Q: What does DFT-r2SCAN give for the C-C pair (interstitial C) in Ru (space group P63/mmc) (96-site supercell, 2.75 Å apart, sharing 2 host neighbours, each C beside 6 Ru) (remark: not checked against measurements; may not be converged with the cell's size)?
A: The binding energy E_b (positive values indicate an attractive interaction) is -0.331 eV.

Q: What does transition-state theory on rev-vdW-DF2//r2SCAN+rVV10 give for MoO2Cl2 adsorbed on a full inhibitor layer of bis(dimethylamino)dimethylsilane (bound by SiMe2(NMe2)2 + H* → SiC4H12N* + C2H7N; 2.3 per nm²), less one molecule per cell, on hydroxylated monoclinic ZrO2(-111), with 4.5 bridging OH per nm² (1.33 nm² cell) (remark: not checked against measurements; with estimated vibrations)?
A: The activation energy of non-dissociative desorption at 400 °C (Arrhenius) is 2.28 eV, the log10 of the rate constant for non-dissociative desorption in s⁻¹ at 250 °C is -3.3, the log10 of the rate constant for non-dissociative desorption in s⁻¹ at 400 °C is 1.6 and the log10 of the rate constant for non-dissociative desorption in s⁻¹ at 550 °C is 4.7.

Q: What does CCSD(T)//ωB97X-D3(BJ) give for the gas-phase dissociative electron attachment e⁻ + SnMe2(OH)2 → SnMe(OH)2 + CH3⁻ (remark: not checked against measurements)?
A: The E_th (thermochemical, 0 K) is 2.90 eV.

Task: estimate the optB88-vdW//rev-vdW-DF2 result for Ti(N(CH3)2)(NH2)(ad) → Ti(NH2)(ad) + N(CH3)2(ad) on TiN(100) (N/Ti termination) (remark: the same calculation in rev-vdW-DF2 missed its lab check).
Answer: barrier height from the adsorbed reactant to the transition state 1.99 eV

Task: estimate the TASK on r2SCAN geometries result for ZnO:Si (P6₃mc) with [Si] = 8.8×10²⁰ cm⁻³ (2.08% of Zn sites) (without spin-orbit coupling, periodic arrangement of neutral dopant atoms, undoped bulk r2SCAN cell dimensions) (remark: not checked against measurements).
Answer: band velocity renormalization v/v_undoped at the Fermi surface (corrected for Brillouin-zone folding) 0.99, unfolded spectral weight at the Fermi level 97 %, Si contribution to the band at the Fermi level 0.5 % and projected weight of the undoped band on the atom to be replaced, at the Fermi surface 0.9 %

Task: estimate the PBE0-D3(BJ) result for the gas-phase reaction Sc(OEt)3 + NH3 → Sc(NH2)(OEt)2 + EtOH (remark: not checked against measurements; the saddle lies below the separated products; the reactants first form a complex; the barrier from the reactants' complex may be much higher).
Answer: ΔH‡ (298 K), one step, relative to separated reactants -32.6 kJ mol⁻¹ and single-step activation entropy from isolated reactants at T = 298 K, p = 1 bar -170 J/(mol K)

Q: What does r2SCAN+rVV10 give for single Pt atom on suspended single-layer 1T-PtS2 with one V_S in the top face (adatom arriving from the upper side, at its relaxed position, 47-atom periodic layer)?
A: The ε_HOMO relative to E_vac on the atom's side is -6.59 eV and the ε_LUMO relative to E_vac on the atom's side is -4.48 eV.

Task: estimate the RPBE//rev-vdW-DF2 result for the elementary step CH3C(C)NH2* + * → CH3C(C)NH* + H* on Rh(111).
Answer: barrier height from the adsorbed reactant to the transition state 1.07 eV